DFT results

DFT (r2SCAN) predicts that Sc6TeSe5 (space group C2/m, monoclinic) has an elastic constant C44 of 62.4 GPa, an elastic constant C55 of 63.2 GPa, an elastic constant C66 of 39.8 GPa, an elastic constant C15 of -27.2 GPa, an elastic constant C25 of 27.0 GPa and an elastic constant C35 of 0.4 GPa. DFT (r2SCAN) gives K3Cu2O4 (space group Cmcm, orthorhombic) an elastic constant C11 of 106 GPa, an elastic constant C12 of 23.3 GPa, an elastic constant C13 of 17.7 GPa, an elastic constant C22 of 63.2 GPa, an elastic constant C23 of 27.0 GPa and an elastic constant C33 of 114 GPa. DFT (r2SCAN) gives YAuGe (space group P63mc) an elastic constant C11 of 188 GPa, an elastic constant C12 of 93.3 GPa, an elastic constant C13 of 68.1 GPa, an elastic constant C33 of 113 GPa and an elastic constant C44 of 58.8 GPa. DFT (r2SCAN) gives La2Ni4ZnGe3 (space group P-4m2, tetragonal) an elastic constant C11 of 199 GPa, an elastic constant C12 of 50.7 GPa, an elastic constant C13 of 101 GPa, an elastic constant C33 of 157 GPa, an elastic constant C44 of 46.4 GPa and an elastic constant C66 of 18.3 GPa. DFT (r2SCAN) gives Y3Cu3Al8 (space group Immm) an elastic constant C11 of 180 GPa, an elastic constant C12 of 64.4 GPa, an elastic constant C13 of 48.1 GPa, an elastic constant C22 of 117 GPa, an elastic constant C23 of 60.0 GPa and an elastic constant C33 of 163 GPa. DFT (r2SCAN) gives Sc2Fe2CP2 (space group C2/m, monoclinic) an elastic constant C46 of 1.8 GPa. DFT (r2SCAN) predicts that LaNbO4 (space group P2/c, monoclinic) has an elastic constant C11 of 262 GPa, an elastic constant C12 of 98.7 GPa, an elastic constant C13 of 126 GPa, an elastic constant C22 of 180 GPa, an elastic constant C23 of 95.0 GPa and an elastic constant C33 of 241 GPa. DFT (r2SCAN) predicts that HfTiP (space group P-62m, hexagonal) has an elastic constant C11 of 294 GPa, an elastic constant C12 of 104 GPa, an elastic constant C13 of 110 GPa, an elastic constant C33 of 289 GPa and an elastic constant C44 of 123 GPa.